According to HSE06 on r²SCAN geometries, cleavage through a sheet of interstitial H in the (0001) plane of SiC (space group P6₃mc) (polytype 4H, H areal density 24.4 atoms/nm² (2 per primitive in-plane cell), uncharged cell, interlayer spacing 1.89 Å at the cut, Si and C terminations on opposite sides) (remark: not checked against measurements; may depend on the slab's thickness; the guests by themselves already part the crystal) has a relaxed ΔW_sep per H atom (bulk-to-surface E_seg, negative if embrittling) of -1.83 eV, a relative change in relaxed W_sep vs. the pure crystal of -99.1 % and a relaxed W_sep (total for the two surfaces) of 0.065 J m⁻².
At the HSE06-D3(BJ)//r²SCAN+rVV10 level, the etch step (*N)2(*NH)SiF + H2O(g) → (*N)2SiF(OH)···*NH2 (H2O adding across the Si-N back bond (to *NH); biaxially strained by -4%) on β-Si3N4(0001) with 6.0 NH2 and 6.0 NH per nm² (1.38 nm² cell) (remark: not checked against measurements) shows a pre-reaction adsorption energy (negative = favorable) of -0.43 eV and an energy of reaction (infinitely separated reactants to product) of 0.77 eV.
At the r²SCAN + transition-state theory level, amorphous indium gallium zinc oxide (In:Ga:Zn = 5:1:3 in atomic ratio) with interstitial hydrogen (mean of the samples) (remark: a learned potential made the glass; the activation energy is too high, to judge by measurements) shows an E_a(D) of the defect (q = +1, 100–400 °C) of 1.35 eV.
At the PBEsol level, migration of the Pd_Ti–V_Ti pair in TiN (path: the lowest for long-range travel) (remark: a rival form or path lies close; it may have changed its form; not checked against measurements) shows an activation energy for migration in the most favorable orientation, (001) biaxial strain of -2% of 3.359 eV, a migration energy at -1% strain under uniaxial stress along [100], most favorable orientation of 3.116 eV and a migration energy at +1% strain under uniaxial stress along [100], most favorable orientation of 2.989 eV.